Calculated properties

| compound | space group | system | functional | work function [eV] |
|---|---|---|---|---|
| La2Sb | I4/mmm | (100) surface, 4.7 Å film | revPBE | 1.60 |